{"formula": "Pt2Pd3Sb(131) slab", "sg": "Cmmm", "xc": "r²SCAN", "surface energy γ [J/m²]": 1.27}
{"formula": "Zn2TiO4", "sg": "Pnma", "case": "(100) surface", "xc": "r²SCAN", "surface energy γ [J/m²]": 0.90}
{"formula": "C36 Fe2Zr(10-10) slab", "xc": "r²SCAN", "surface energy γ [J/m²]": 2.40}
{"formula": "CuY4Te3(010) slab", "sg": "Cmmm", "xc": "r2SCAN+rVV10", "surface energy γ [J/m²]": 0.72}
{"formula": "Hf6CN2(2-1-11) slab", "sg": "P-31m", "xc": "r²SCAN", "surface energy γ [J/m²]": 1.87}
{"formula": "K5CuAs2", "sg": "P63/mmc", "case": "(10-10) surface", "xc": "r2SCAN+rVV10", "surface energy γ [J/m²]": 0.32}
{"formula": "Nb2HfC2(01-18) slab", "sg": "R-3m", "xc": "r2SCAN+rVV10", "surface energy γ [J/m²]": 2.72}
{"formula": "Zn16Hg7Mg8SrS32(110) slab", "sg": "P-42m", "xc": "r²SCAN", "surface energy γ [J/m²]": 0.47}
{"formula": "Cu2BeGeS4", "sg": "I-42m", "case": "(112) surface", "xc": "r²SCAN", "remark": "may be polar", "surface energy γ [J/m²]": 0.55}
{"formula": "Cd4Ag4Ba3(411) slab", "sg": "Immm", "xc": "r²SCAN", "surface energy γ [J/m²]": 0.54}
{"formula": "A15 Mo3Ge(110) slab", "xc": "r²SCAN", "surface energy γ [J/m²]": 2.48}
{"formula": "HfCu2", "sg": "P6/mmm", "case": "(10-11) surface", "xc": "r²SCAN", "surface energy γ [J/m²]": 1.81}
{"formula": "NiPdTe", "sg": "Pnma", "case": "(110) surface, no spin", "xc": "r²SCAN", "remark": "perhaps lowered by a distortion", "surface energy γ [J/m²]": 0.69}
{"formula": "Ti2ZnMgO6(01-15) slab", "sg": "R3", "xc": "r2SCAN+rVV10", "surface energy γ [J/m²]": 1.45}
{"formula": "chalcopyrite AlInAs2(211) slab", "sg": "I-42d", "xc": "r²SCAN", "surface energy γ [J/m²]": 0.87}
{"formula": "La4ON3(201) slab", "sg": "Cmmm", "xc": "r²SCAN", "surface energy γ [J/m²]": 0.73}